DFT results

An O atom (in C5O5W; bonded to C; one of 5 alike) of reacted W(CO)6 (split into C5O5W (on Co and Si) and CO (on Co)) on clean CoSi2(111) surface with Si–Co–Si trilayer termination (coverage 0.91 per nm²) was studied in r2SCAN ΔSCF on r2SCAN+rVV10 geometries (remark: its lab check passed, but had no case like this; other products may be lower; a charge-transfer final state, so the main line may lie higher), where its O 1s BE (vs. E_F, one-point calibration to experiment) equals 532.42 eV.

CH2F2 adsorbed on the amorphous SiO2 surface carrying 4.1 OH per square nanometre (coverage 0.69 per nm², intact) was studied in r2SCAN+rVV10 (remark: this method missed its lab check; one small patch, and a learned potential made the glass; the surface is metastable, as it has a lower form), where its E_slab+ads − E_slab − E_ads,free equals -0.51 eV.